Computed values

1. the gas-phase dissociative ionization e⁻ + ZrMeF → ZrMe + F⁺ + 2 e⁻: B2GP-PLYP-D3(BJ)//ωB97X-D3(BJ) (remark: not checked against measurements; a ground state's spin is unsure; spin-contaminated) thermodynamic threshold (T = 0 K) 24.10 eV
2. gaseous Mo(CO)2(PH3)⁺, doublet, cation of: dicarbonyl(phosphine)molybdenum: ωB97M-V//ωB97X-D3(BJ) (remark: a ground state's spin is unsure) E_elec(S = 3/2) − E_elec(S = 1/2) 0.11 eV